Simulation summary

monoclinic Zn2Ge2P3Sb (C2) by GGA-PBEsol (remark: doubtful) → static dielectric constant 17
tetragonal Li3BiS4 (lithium bismuth sulfide) (I-42m) by GGA-PBEsol → elastic constant C33 37.71 GPa, elastic constant C44 17.20 GPa, Poisson's ratio (Hill average) 0.340, longitudinal speed of sound in a polycrystal 3.616 km/s, transverse speed of sound in a polycrystal 1.783 km/s, elastic Debye temperature 212.9 K